Calculations on LuRu$_{3}$O$_{9}$ [P2$_{1}$/m] with DFT (r2SCAN) (remark: has imaginary modes) yield a maximum imaginary frequency in the phonon spectrum (given as negative) of -106 cm-1 and a max. phonon frequency of 798 cm-1.
With DFT (r2SCAN), we obtain for Ag$_{2}$P$_{3}$O$_{9}$ [P6$_{3}$/mcm] (remark: has imaginary modes) a maximum imaginary frequency in the phonon spectrum (given as negative) of -67 cm-1.